Compound & Space group & Theory & Magnetization M [Bohr magnetons per atom] \\
\hline
orthorhombic Re2LuSiC & No. 63 & r2SCAN meta-GGA & 0.00 \\